DFT results

compound, space group, case, method, calculated band gap [eV], experiment
Rb3KI4, Cmmm, "-3% biaxial strain in the (001) plane, other dimensions held", DFT-PBEsol, 3.89, -
BeCdZn₂Te₄, R3m, -, DFT-r2SCAN, 1.60, -
Sr2Li3Al4Si, P-4m2, on the lattice of Sr2Zn3Al4Si, mBEEF, 0.00, -
CsScS₂, P6₃/mmc, "uniaxial [11̄00] strain of -4.5%, laterally clamped", DFT-HSE06, 2.35, -
HfIr2Zn, Fm-3m, -, HISS, 0.00, -
FeIrRhGe, F4̄3m, -, DFT (LDA), 0.00, -
zirconium(IV) oxide, C2/m, -, DD-r2SCANH, 6.86, ZrO2 (phase not stated): band gap 5.8 eV (indirect)
tungsten silicide, Fddd, -, AM05, 0.00, "WSi2 (hexagonal, P6222): band gap 0.4 eV (film, from temperature dependence of resistivity, resistivity versus temperature)"